Simulation summary

Calculations on AlCl3/β-Si3N4(0001) with 6.0 F nm⁻² and 6.0 NH nm⁻² (molecular adsorbate, areal density 0.67 nm⁻²) with RPBE-D3//r2SCAN+rVV10 (remark: not checked against measurements; counts from the monomer, though the vapour can be largely dimers) yield an energy of adsorption, negative when adsorption is favorable of -0.86 eV.

With HSE06, we obtain for C on the Zr site in t-zirconia a distance between C and its nearest neighbor O in the +4 charge state of 1.26 angstrom, a distance of the C atom from the lattice site, charge +4 of 1.34 angstrom, a distance between C and its nearest neighbor O in the +2 charge state of 1.26 angstrom, a distance of the C atom from the lattice site, charge +2 of 1.28 angstrom, a distance between C and its nearest neighbor O in the 0 charge state of 1.29 angstrom and a distance of the C atom from the lattice site, charge 0 of 0.74 angstrom.